{"formula": "Al5InAs3Sb3", "sg": "P3m1", "xc": "PET-OMAD-S (machine-learned potential)", "volume [Å³/atom]": 27}
{"formula": "ZnZrMg", "sg": "P4/nmm", "case": "biaxial ε_∥ = +2.4%, (001) plane", "xc": "GGA-PBEsol", "volume [Å³/atom]": 19}
{"formula": "ZrSn2Te6", "sg": "P-31m", "xc": "BEEF-vdW", "remark": "doubtful: it relaxed to a cell whose proportions differ from the given one's by over 8%", "volume [Å³/atom]": 34}
{"formula": "Cs2PdS2", "sg": "Immm", "xc": "HSE", "volume [Å³/atom]": 29}
{"formula": "ordered Ga0.75Al0.25P0.5Sb0.5", "sg": "P3m1", "xc": "GGA-PBEsol", "volume [Å³/atom]": 24}
{"formula": "PdRb2F3Br", "sg": "Amm2", "xc": "r2SCAN+SOC", "volume [Å³/atom]": 23}
{"formula": "Zr2HfO3", "sg": "P-62c", "xc": "GGA-PBEsol", "volume [Å³/atom]": 12}
{"formula": "PbAg2SrCl6", "sg": "R-3", "case": "-1.5% [1-100] uniaxial strain", "xc": "GGA-PBEsol", "volume [Å³/atom]": 28}
{"formula": "InAgTi2", "sg": "P4/mmm", "xc": "SevenNet-l3i5 (machine-learned potential)", "volume [Å³/atom]": 18}
{"formula": "Pd3Cd2Si", "sg": "R-3m", "xc": "BEEF-vdW", "volume [Å³/atom]": 17}
{"formula": "Cu2Au2ZrScMg2", "sg": "P-4m2", "xc": "PET-OMat-S (machine-learned potential)", "volume [Å³/atom]": 18}
{"formula": "AlNbO4 (aluminum niobate)", "sg": "P2/c", "xc": "r2SCAN+D3(BJ)", "volume [Å³/atom]": 10}
{"formula": "SnZrHf", "sg": "P4/nmm", "xc": "GGA-PBEsol", "volume [Å³/atom]": 22}
{"formula": "FrCuS", "sg": "Cmcm", "xc": "GGA-PBEsol", "volume [Å³/atom]": 34}
{"formula": "La2AsTe", "sg": "P4/mmm", "xc": "GGA-PBEsol", "volume [Å³/atom]": 31}
{"formula": "ZrCu5", "sg": "F-43m", "xc": "MACE-MPA-0 (machine-learned potential)", "volume [Å³/atom]": 14}